DFT results

Compound  Space group  System  Method  Remark  Result
Sn4GeTe5  C2/m, #12  Sn_Te⁰ defect (site 2 of 3), 30-atom cell  HSE06 hybrid DFT  -  computed gap between filled and empty levels 0.000 eV
InGa3N4  P3m1, #156  Sn_Ga defect (site 3 of 6), 1 in 18  r2SCAN+D3(BJ)  -  computed gap between filled and empty levels 0.000 eV
MnVP2O8F2  P-1, #2  v_F⁰ defect, 28-atom cell  HSE06 hybrid DFT  -  computed gap between filled and empty levels 1.262 eV; net spin moment of the cell 9 μB; largest spin moment on one atom 3.491 μB
CuPtF6  P-1  Cr substituting for Cu (site 1 of 2), 1 in 6  B3LYP  doubtful: the k-mesh, or the interpolation on it, may be too coarse  computed gap between filled and empty levels 0.332 eV
hexagonal perovskite Ba5Ta4O15  -  Na_Ba defect (site 1 of 3), 1 in 5  HISS  -  computed gap between filled and empty levels 0.000 eV; largest spin moment on one atom 0.116 μB
Ge3S2Se  P21/m, #11  P_S defect (site 1 of 2), 25% P  TPSS  -  computed gap between filled and empty levels 0.000 eV
CsClF2  Pnnm, #58  V_F⁰ defect, 32-atom cell  HSE06 hybrid DFT  -  computed gap between filled and empty levels 3.353 eV; net spin moment of the cell 1 μB; largest spin moment on one atom 0.465 μB
CaAsN  P21/m, #11  -  r2SCAN+D3(BJ)  -  computed gap between filled and empty levels 0.000 eV